Sc₆In₂O (Fm3̄m) by HSE06 hybrid DFT → calculated band gap 0.0 eV
Mn2AlZn (P4/mmm) by SOGGA → calculated band gap 0.0 eV
Ti₂Ag₃ (I4/mmm) by PBEsol+DMFT → calculated band gap 0.0 eV
Cu₂HgSiS₃Se (Cm) by HSE12s+SOC → calculated band gap 1.6 eV
MoZn₃ (Pm3̄m) by MS1 → calculated band gap 0.0 eV
MgAl₂GeN₄ (I4̄2m) by N12-SX → calculated band gap 4.8 eV
MgCd₂Te₂Se (P1) by HSE06 hybrid DFT → calculated band gap 2.0 eV
fluorite CaF₂(311) surface, film thickness 6.5 Å by HISS → calculated band gap 9.1 eV [expt.: bulk CaF2 (Fm-3m): band gap 12.6 eV]
hexagonal C40 TiSi₂(112̄0) surface, film thickness 3.9 Å by HSE06 hybrid DFT → calculated band gap 0.0 eV [expt.: bulk TiSi2 (face-centred orthorhombic, Fddd): band gap 0 eV (a metal, no gap)]
Mg₂SeTe(112̄0) surface (R3̄m), film thickness 8.0 Å by HSE06 hybrid DFT → calculated band gap 1.9 eV
AuGaS₂ (Cc) by HISS → calculated band gap 2.6 eV
AgSbGa₂S₅ (P3m1) by rev-vdW-DF2 → calculated band gap 0.0 eV
TaNb4CN4 (I4mm) by HSE06 hybrid DFT → calculated band gap 0.0 eV
CuAsO₂ (P1̄) by PBEsol+D3(BJ) → calculated band gap 1.3 eV
Mg₂Zn₃O₅ (C2) by HSE06 hybrid DFT → calculated band gap 3.4 eV [expt.: Zn0.6Mg0.4O (alloy, wurtzite, P63mc): optical gap 4.35 eV (film, 298 K, approximate, excitonic absorption edge, barrier layers, optical transmittance)]
Sc₅AsTe₅(100) surface (C2/m), film thickness 12.0 Å by HSE06 hybrid DFT → calculated band gap 0.0 eV
orthorhombic YbCoO₃ by TASK (remark: 4f levels left out) → calculated band gap 1.0 eV
Mn₅Ir(101̄0) surface (P6̄2m), film thickness 15.1 Å by HISS → calculated band gap 0.0 eV
Pd₅AgZn₄(101) surface (P4/mmm), film thickness 11.4 Å by HSE06 hybrid DFT → calculated band gap 0.0 eV
AgCu₂GaTe₄ (Amm2) by HISS → calculated band gap 0.0 eV
Y3FeAg (P21/m) by vdW-DF2 → calculated band gap 0.0 eV
Ta₈Zn, film, in (110) orientation,, slab thickness of about 14 Å by HSE06 hybrid DFT → calculated band gap 0.0 eV
Pb₄SnSSe₄(010) surface (C2/m), film thickness 8.5 Å by revTPSS → calculated band gap 1.0 eV
HoAu₂(001) surface (I4/mmm), film thickness 9.0 Å by HSE06 hybrid DFT → calculated band gap 0.0 eV